{"compound": "amorphous SiO2 with 4.1 OH per nm²", "system": "band of the Si-O stretch of O bonded to Hf and Si (the higher in wavenumber of 2 such; one mode per cell) at the reacting site before the step O-H* + (O)2Hf(C5H5)(NMe2)* → (O)3Hf(C5H5)* + HNMe2 (earlier: HfCp(NMe2)3 binds at O-H and loses NMe2 as HNMe2, then the grafted group loses NMe2 as HNMe2 to another O-H), 1.5 nm² cell", "method": "DFT-PBEsol", "remark": "such values missed their lab check in r2SCAN+rVV10; one small patch, and a learned potential made the glass", "harmonic wavenumber [cm^-1]": 1011}